DFT results

We ran hybrid DFT (HSE06) on triclinic CdMg5S2Se4 [P1, triclinic] and found that its calculated smallest direct gap is 3.434 eV.

We ran PBEsol+DMFT on trigonal Mn2Cr4CAs [P-3m1, trigonal] and found that its calculated band gap is 0.00 eV.

We ran hybrid DFT (HSE06) on orthorhombic GaSc2Y3N6 [Pmm2, orthorhombic] and found that its density is 5.568 g/cm³, its mean distance to the nearest neighbour is 2.278 Å, its lattice constant a is 3.279 Å, its lattice constant b is 4.722 Å, its lattice constant c is 9.831 Å and its mean distance from the Ga site to its 6 nearest neighbours is 2.277 Å.

We ran hybrid DFT (HSE06) on Ca2AgCuS2F2 [P-4m2] and found that its density is 4.483 g/cm³, its mean distance to the nearest neighbour is 2.455 Å, its lattice constant a is 3.874 Å, its lattice constant c is 8.727 Å and its mean distance from the Ca site to its 4 nearest neighbours is 2.347 Å.